Compound  Symmetry  System  Method  Theoretical band gap [eV]
InAl3P3As  Pmm2  -0.75% biaxial strain in the (001) plane  HISS  2.3
cubic AuLaBa2O6  Fm-3m  -  rSCAN  2.3
Mg3BN3  P4/mmm  +2% biaxial strain in the (001) plane  mBJ  1.0
Ge2S3Se  Pm  on the lattice of Hf2S3Se  HSE06  1.1
tetragonal AgNiTi  I4mm  -  HSE12s  0.0
CrB-type calcium monosilicide  -  uniaxial strain ε = -3% along [100]  TPSS  0.0
rhombohedral Zn3Hg2SeTe4  R3m  -  HISS  0.7
hexagonal Al3InS4  P6_3mc  -  LDA  1.2